At the rSCAN level, tetragonal InN2Sc (P-4m2, No. 115) (+0.5% biaxial strain in the (001) plane) shows an electron effective mass m* of 0.28 mₑ.
At the PBEsol level, CuAu-ordered AlAs2Ga shows a vt (polycrystal) of 3.028 km/s and a ΘD (elastic) of 353.3 K.
According to PET-OMAD-S (machine-learned potential), wurtzite zinc monoxide (P63mc, No. 186) (-1.5% biaxial strain in the (0001) plane, other dimensions held) has a strain energy Es of 5.416 meV atom⁻¹ and a mean in-plane stress (negative in compression) of -5.046 GPa.
At the PET-MAD-S 1.6 (machine-learned potential) level, hexagonal close-packed rhenium (+3% biaxial strain in the (10-10) plane) shows a lowest Γ-point phonon frequency excluding acoustic modes (imaginary reported as negative) of 102.9 cm-1.